Calculated properties

Task: estimate the PBEsol result for an As2CaCo2(101) slab (space group I4/mmm, #139) (film thickness 7.4 Å).
Answer: ⟨dNN⟩ 2.379 Å, extent of the slab's atomic coordinates along the surface normal 6.503 Å and smallest interatomic separation 2.210 Å

Q: What does mBJ give for CdAl2S4 (space group C2)?
A: The CBM effective mass is 0.34 m_e.

Q: What does HSE06 give for the (11-20) surface of ilmenite-type MgSnO3 (space group R-3) (8.0 Å film)?
A: The conduction band minimum below the vacuum level is 5.04 eV.

Q: What does rVV10 give for a Co2NiSi2V(100) slab (space group Pmn2_1, #31) (film thickness 5.4 Å) (remark: doubtful: it includes the strain energy of another functional's geometry)?
A: The surface energy γ is 2.42 J m⁻².

Task: estimate the PBE result for Au substituting for Pd in PdSe (space group P-3m1) (1 in 18).
Answer: DOS within ~0.4 eV of EF 0.563 states/eV per atom

Q: What does PW91 give for a hexagonal cadmium(II) telluride(10-10) slab (film thickness 16.2 Å) (remark: doubtful: it includes the strain energy of another functional's geometry)?
A: The surface energy γ is 0.22 J m⁻².

Q: What does r²SCAN give for a GaN4ScY2(11-20) slab (space group R3m, #160) (film thickness 4.9 Å)?
A: The surface energy γ is 2.02 J m⁻².

Q: What does r²SCAN give for IrO2 (space group P42/mnm)?
A: The cell length a is 4.488 Å and the lattice constant c is 3.161 Å.
As measured, it has a = 4.49, c = 3.14 Å (rutile).

Task: estimate the HSE06@PBE result for the (0001) surface of α-Al2O3 (space group R-3c) (10.8 Å film).
Answer: ionization energy 7.92 eV

Q: What does revPBE+D3(BJ) give for a rutile germanium(IV) oxide(110) slab (film thickness 12.5 Å)?
A: The conduction band minimum below the vacuum level is 6.15 eV.

Q: What does PBEsol give for C5Si4Ti (space group R3m, #160)?
A: The formation energy from the elements is -0.19 eV/atom.

Q: What does PBE give for an ordered ZnS0.8Se0.2(11-20) slab (space group R3m, #160) (film thickness 7.8 Å)?
A: The surface energy γ is 0.36 J m⁻².

Q: What does PBEsol give for a β-AsLiSe2(010) slab (film thickness 10.8 Å)?
A: The ionization energy is 5.21 eV.

Task: estimate the PBEsol result for the (010) surface of Ru2PAs (space group Pmc21) (19.5 Å film).
Answer: WF 4.07 eV

Q: What does PBE give for a (110) film of Y2Si2O7 (about 11 Å thick, with S for the outermost O)?
A: The conduction band minimum below the vacuum level is 2.41 eV.

Q: What does PBEsol give for C49 HfSi2 (space group Cmcm)?
A: The DOS within ~0.4 eV of EF is 0.260 states/eV per atom.

Q: What does PBEsol give for AgO3RbTi (space group C2/c, #15)?
A: The formation energy from the elements is -2.02 eV/atom.

Task: estimate the rev-vdW-DF2 result for a two-dimensional structure of CuGaO2 (copper(I) gallium oxide) (space group R3m, #160) (1 layer thick).
Answer: formation energy from the elements -1.23 eV/atom

Q: What does LDA give for a ferroelectric lithium metaniobate(11-20) slab (film thickness 10.1 Å)?
A: The computed Eg is 3.11 eV.
Experimentally, bulk LiNbO3 (R3c) has an optical gap of 3.81 eV (powder, direct allowed Tauc fit, UV-Visible Tauc plot).

Task: estimate the PBE result for the (11-20) surface of CdZnO2 (space group R3m) (6.9 Å film).
Answer: conduction band minimum below the vacuum level 4.81 eV

Task: estimate the r²SCAN result for a cubic boron monoarsenide(110) slab (space group F-43m, #216) (film thickness 10.2 Å).
Answer: conduction band minimum below the vacuum level 4.70 eV

Task: estimate the PBEsol result for a hexagonal chromium disilicide(0001) slab (film thickness 12.7 Å) (remark: doubtful: it includes the strain energy of another functional's geometry).
Answer: surface energy γ 2.14 J m⁻²

Task: estimate the PET-OMat-S (machine-learned potential) result for a Co2GeNiSi(11-20) slab (space group P-6m2, #187) (film thickness 5.7 Å).
Answer: surface energy γ 1.67 J m⁻²

Q: What does r²SCAN+D3(BJ) give for HfS3SeZr (space group P3m1, #156)?
A: The computed widest band gap in the vicinity of the Fermi level is 0.853 eV and the computed HOMO-LUMO gap is 0.853 eV.